Simulation summary

Mo3WSe8 (space group Pmm2, no. 25), neutral Mo on the Se site (site 1 of 4), 24-site supercell; rev-vdW-DF2; largest spin moment on one atom 1.509 μB
Ruddlesden–Popper FeSr2O3F; HSE03; largest spin moment on one atom 4.164 μB
Na2MgSn (space group P63/mmc), neutral Mg vacancy, under +1.5% of biaxial strain in the (0001) plane, 32-atom cell; GGA-PBEsol; largest spin moment on one atom 0.010 μB
VTiO4 (space group Pmn2_1, no. 31); PBE+U; largest spin moment on one atom 0.943 μB